Computed values

Formula, Space group, System, Functional, Remark, e²Qq/h (¹⁴N) [MHz], N↑ − N↓ in the atom's Voronoi cell [electrons]
BN, #216, "C–H defect pair (C_B–H_i), charge -1, spin 1/2, about Cs symmetry, nucleus: N with 3 B at 1.48 to 1.49 Å, 1.96 Å from the atom with the most spin", r²SCAN on HSE06 geometries, this charge is never the stable one, -1.89, 0.243